| Crystal | Symmetry | System | Functional | Remark | Result | measured |
|---|---|---|---|---|---|---|
| monoclinic Na$_{2}$Li$_{2}$RuO$_{4}$ | C2/m | Pt incorporated on the Li sublattice, 1/6 substitution | r²SCAN | not the ground state | cell parameter a 10.89 angstrom; length of lattice vector b 3.142 angstrom; unit-cell edge length c 7.645 angstrom; average nearest-neighbor distance at the 4-coordinate dopant site 2.301 angstrom; relative change in volume per atom 3.328 % | - |
| MgHfPt2Bi2 | I-42d | (110) surface, 9.1 Å film | r2SCAN-L | doubtful: it includes the strain energy of another functional's geometry | surface energy γ 0.95 J/m^2 | - |
| tetragonal VNi | P4/mmm | - | MS-B86bl | - | DOS near E$_{F}$ (about ±0.2 eV) 0.856 states/eV per atom; mean carrier speed at the Fermi energy 3.780 10⁵ m/s | - |
| cubic TaCoCuAl | F$\bar{4}$3m | Ir incorporated on the Co sublattice, 1/8 substitution | r²SCAN | - | cell parameter a 5.984 angstrom; average nearest-neighbor distance at the 8-coordinate dopant site 2.648 angstrom; relative change in volume per atom 1.311 % | - |
| tetragonal Rb$_{2}$TeCl$_{2}$Br$_{4}$ | I4/m | (101) surface plane, thickness t = 18.3 Å | LDA | doubtful: it includes the strain energy of another functional's geometry | surface energy γ 0.08 J/m^2 | - |
| Mg4IrCu | I422 | Ag substituting for Mg, 1 in 32 | BLYP | doubtful: it includes the strain energy of another functional's geometry | ΔE$_{sub}$ 0.56 eV | - |
| orthorhombic CrGaSe$_{3}$ | Cmc2$_{1}$ | - | rev-vdW-DF2 | - | magnetic moment per atom 0.60 μ_B/atom | - |
| tetragonal InGaAs$_{2}$ | P$\bar{4}$m2 | neutral Ga antisite on the In site, 32-site supercell, all Δμ = 0 relative to the elemental phases | MS0 | doubtful: it includes the strain energy of another functional's geometry | formation enthalpy -0.24 eV | - |
| BeZn2Te3 | P3m1 | (11-20) surface, 6.3 Å film | r²SCAN | - | conduction band minimum below the vacuum level 3.73 eV | - |
| orthorhombic GaAl$_{4}$PAs$_{4}$ | Imm2 | - | PET-MAD-S 1.6 (machine-learned potential) | - | θ$_{D}$^el 388.6 K | - |
| tetragonal Ba$_{3}$Ti$_{2}$S$_{7}$ | I4/mmm | neutral vacancy on the Ba sublattice (9-fold site), calculated in a cell of 24 atoms | r²SCAN | - | mean outward displacement of first-shell atoms from the defect site 0.032 angstrom; maximum host-atom displacement 0.187 angstrom | - |
| trigonal Sc$_{2}$Rh$_{3}$Ga | P$\bar{3}$m1 | neutral vacancy on the Sc sublattice (site 1 of 3), 36-site supercell, all Δμ = 0 relative to the elemental phases | HSE06 | doubtful: it includes the strain energy of another functional's geometry | formation enthalpy 4.02 eV | - |
| trigonal SrSbAsO$_{6}$ | P312 | - | PBEsol+D3(BJ) | - | CBM effective mass 0.41 m0 | - |
| orthorhombic MnCr$_{2}$TeO$_{8}$ | Cmmm | - | MACE-MPA-0 (machine-learned potential) | not the ground state | isotropic shear modulus μ (Hill approximation) 87.71 GPa; E$_{Hill}$ 227.8 GPa; VRH Poisson's ratio 0.299; longitudinal sound velocity v$_{l}$ (polycrystalline) 7.550 km s⁻¹; v$_{t}$ (polycrystal) 4.044 km s⁻¹; θ$_{D}$^el 610.3 K | - |
| Nb4V2C3 | P31m | (10-10) surface, 18.2 Å film | PBEsol | - | work function Φ 3.50 eV | - |
| tetragonal Co$_{3}$Si | I4/mcm | (101) surface plane, thickness t = 4.0 Å | PBEsol+DMFT | - | computed E$_{g}$ 0.00 eV | bulk Co3Si (phase not stated): band gap = 0 eV (metallic, no gap) |